Q: What does r²SCAN give for Ba3Sc4O9 (R-3m, #166)?
A: The optical dielectric constant is 4.33, the wavenumber of the lowest optical phonon at the Γ point is -58 1/cm and the highest phonon frequency at Γ with the non-analytical term correction is 728 1/cm.

Q: What does vdW-DF-cx give for GeSb2S4 (R3m, #160)?
A: The V/N is 23 A^3/atom.

Q: What does PBE0 give for Sr7Mg16VO24 (P1) (remark: the magnetic order is undecided)?
A: The magnetization M is 0.1 Bohr magnetons per atom.

Q: What does r²SCAN give for Sr3Pd2P3 (Cmcm, #63)?
A: The V/N is 23 A^3/atom.

Task: estimate the G₀W₀@r2SCAN result for ordered Rb1.5Na0.5WO4 (P-3m1, #164).
Answer: computed Eg (G0W0) 7.72 eV

Task: estimate the r2SCAN+rVV10 result for Tl2CaSe2 (R-3m).
Answer: bulk modulus B0 28 GPa

Q: What does the study of a defect (r2SCAN, against HSE06's band edges) give for an Al_i center in tri-α-PbO2-type zinc tantalate?
A: The defect formation energy (DFE) with EF at the center of the band gap, under defect-favoring growth conditions is -2.09 eV and the formation energy of the interstitial with the Fermi level at midgap, referenced to the pure element is -5.26 eV.

Q: What does r²SCAN give for Zr48CoSi15 (P1, #1) (remark: the magnetic order is undecided)?
A: The magnetization M is 0.0 Bohr magnetons per atom.

Task: estimate the evGW0 result for Ba4Sn3O10 (Cmce).
Answer: computed Eg 5.5 eV

Task: estimate the r²SCAN result for Ti5VC3 (C2/m).
Answer: mass per unit volume 4.72 g/cm^3, E_compound − E_competing phases 58 meV atom⁻¹, crystal binding energy relative to isolated atoms 6.36 eV per atom and D(EF) 0.57 per eV per atom

Task: estimate the a search for hops corrected in HSE06 (with a learned potential, which alone relaxed some or all structures) result for MgSiO3 post-perovskite (Cmcm).
Answer: HSE06 hydrogen interstitial migration energy for three-dimensional diffusion 1.192 eV

Task: estimate the a search for hops corrected in HSE06 (with a learned potential, which alone relaxed some or all structures) result for CaV2O6 (C2/m) (ion: H, by: interstitial, directions: 1).
Answer: hydrogen interstitial migration energy along the most favorable pathway (HSE06) 0.454 eV

Task: estimate the r²SCAN result for the (331) surface of Cu6ZnO8 (Fm-3m).
Answer: surface energy 0.9 J/m^2

Q: What does r²SCAN give for Ba2Mg6Si3 (C2/m, #12)?
A: The enthalpy of formation is -0.1 eV per atom.

Task: estimate the band alignment (HSE06, as a correction to r2SCAN) result for the (110) surface plane of ZrSi2O6 (C2/c, #15) (remark: about 1.4 eV less on a face of like energy).
Answer: E_CBM − E_CBM(InP) at the HSE06 level 2.80 eV

Q: What does r²SCAN give for Ti4Mo2Si5 (Ibam, #72)?
A: The mass per unit volume is 5.38 g/cm^3, the E_compound − E_competing phases is 47 meV atom⁻¹, the crystal binding energy relative to isolated atoms is 5.52 eV per atom and the D(EF) is 0.44 per eV per atom.

Q: What does optB86b-vdW give for Ba2Ni2Ga (R-3m)?
A: The magnetization M is 0.0 Bohr magnetons per atom.

Task: estimate the r2SCAN+rVV10 result for discandium carbide (P-3m1, #164) (spin polarization neglected).
Answer: V/N 18 A^3/atom

Task: estimate the r2SCAN+rVV10 result for the (10-2) surface of CuV2Te4 (Pm).
Answer: surface energy 0.6 J/m^2

Task: estimate the r²SCAN result for the (111) surface plane of Bi31FeO32Se16 (P4mm, #99) (remark: perhaps lowered by a distortion).
Answer: surface energy 0.5 J/m^2

Task: estimate the HSE result for Ba2SrSeO6 (Fm-3m).
Answer: computed smallest direct band-gap energy Eg,dir 4.57 eV and bandgap calculated with spin–orbit coupling (SOC) 4.56 eV

Q: What does GGA-PBEsol give for the (0001) surface plane of Ru7B3 (P63mc, #186)?
A: The surface energy is 3.0 J/m^2.

Q: What does r²SCAN give for Ca7Pd8GeTe8O48 (P3, #143)?
A: The V/N is 13 A^3/atom.

Task: estimate the HSEsol result for ordered ZnSiSb1.9375P0.0625 (C2, #5).
Answer: enthalpy of formation 0.0 eV per atom